TiSn₂O₆ (#136) / HSE06 / theoretical band gap: 3.56 eV
Y₄N₃ (#166) / r²SCAN / density: 5.42 g/cm³ / energy above competing phases: 18 meV/atom / cohesive energy: 6.07 eV/atom / states at Fermi level: 0.25 per eV per atom
BaPd2S4 (P21/m) / r2SCAN+rVV10 / formation energy: -1.02 eV/atom
InNbF₆ (#148) / HSE06 / theoretical band gap: 3.81 eV
SbSe₂ (#12) / HSE06 / theoretical least direct gap: 1.74 eV
Zn₂GeSe₄ (#82), (001) facet / r²SCAN / surface energy: 0.50 J/m2
Ca₉Ge₅ (#176), (0001) facet / r²SCAN / adsorption energy of whole CH4 in r2SCAN: -0.14 eV
Ga₂MoO₆ (#136), start: r²SCAN / G₀W₀@r2SCAN / least direct gap by G0W0 from r2SCAN: 2.11 eV / excess of the least direct gap over the band gap by G0W0 from r2SCAN: 0.00 eV
layered perovskite Ca₃Ti₂O₇, iron on the titanium site / the study of a defect (r2SCAN, against HSE06's band edges) / defect's formation energy in mid-gap, under the growth that favours it: 0.36 eV
ZnNiGeO₄ (#91) / r2SCAN+U / bulk modulus: 201 GPa
K2CoO2 (P21/c), (10-1) surface / r²SCAN / adsorption energy of whole CH4 in r2SCAN: -0.13 eV
Ba₂MoO₄ (#139), neutral oxygen vacancy, O-rich / r²SCAN / formation energy: 5.37 eV
Mn₃Zn₁₁ (#71) / r²SCAN / density: 7.15 g/cm³ / energy above competing phases: 56 meV/atom / cohesive energy: 1.88 eV/atom / states at Fermi level: 0.30 per eV per atom
FeNbSe₃ (#11) / r2SCAN+rVV10 / magnetic moment: 0.00 μB/atom
NiAu₃ (#123) / r²SCAN / magnetic moment: 0.00 μB/atom
layered perovskite Sr₂MoO₄ (#139), (001) facet / RPBE / adsorption energy of Cl by RPBE: -2.19 eV
Cu2ZnSiSeS3 (P1) / r²SCAN / bulk modulus: 83 GPa
Mg₂NiIr₅B₂ (#127) / r²SCAN / formation energy: -0.43 eV/atom
SrIn₂ (#194) / r2SCAN+rVV10 / theoretical band gap: 0.00 eV
Ca₃Pd₂O₇ (#36) / r²SCAN / volume: 12.1 Å³/atom
Ta₂NiRh₅ (#55) / r2SCAN, from the Fermi surface / mean plasma frequency: 3.86 eV
barium hexatitanate (BaTi₆O₁₃) (#2) / HSE06 / theoretical least direct gap: 4.34 eV
LaCoN₃ (#12) / r2SCAN+rVV10, averaged at 300 K / mean hole mass: 2.95 mₑ
B19 VPt, (100) facet / r²SCAN / surface energy: 2.27 J/m2